DFT (PBEsol) gives a neutral W-on-Mo antisite in W2MoAl3N6 [P3m1] (48-atom cell) (remark: doubtful: the cells may differ in a second way, such as a distortion that only some of them made, so their differences needn't come from the stated change) a density of states within about 0.4 eV of the Fermi level of 0.325 states/eV per atom, a net spin moment of the cell of 0.000 μB and a largest spin moment on one atom of 0.000 μB.
DFT (PBEsol) predicts that C substituting for Se in Ti5Se4 [I4/m] (1 in 12) has a density of states within about 0.4 eV of the Fermi level of 0.783 states/eV per atom.